Calculated properties

* LaYTaNbO8 (P2, monoclinic): DFT-r2SCAN computed smallest direct gap 4.211 eV
* 3C-SiC (F-43m), -0.5% biaxial strain in the (001) plane: GW (G0W0@PBE) computed smallest direct gap 5.618 eV; vs expt.: unstrained SiC (3C, F-43m): smallest direct gap = 6.0 eV (298 K)
* Cs2NaBiBr6 (Fm-3m, cubic): DFT-r2SCAN computed smallest direct gap 3.683 eV
* yttrium orthoaluminate (YAlO3) (Imma, orthorhombic): HSE06@PBE computed smallest direct gap 6.297 eV